[r2SCAN, of the electrons alone, at long wavelengths] K3GaF6 (Fm-3m): refractive index = 1.400, birefringence = 0.000
[r2SCAN, of the electrons alone, at long wavelengths] Rb2SiF6 (Fm-3m): refractive index = 1.373, birefringence = 0.000 [experiment: refractive index 1.3534 (at 589 nm)]
[r2SCAN, of the electrons alone, at long wavelengths] cubic CaZrF6 (Fm-3m): refractive index = 1.378, birefringence = 0.000
[PBEsol, of the electrons alone] MgZrF6 (Fm-3m): refractive index = 1.427, birefringence = 0.000
[r2SCAN, of the electrons alone, at long wavelengths] double perovskite Ba2YBiO6: refractive index = 2.080, birefringence = 0.000
[r2SCAN, of the electrons alone, at long wavelengths] Cs2TlAlF6 (Fm-3m): refractive index = 1.580, birefringence = 0.000
[r2SCAN, of the electrons alone, at long wavelengths] Rb2GeF6 (P-3m1): refractive index = 1.439, birefringence = 0.015 [experiment: Rb2GeF6 (phase not stated): refractive index 1.3898 (at 589 nm, least principal value)]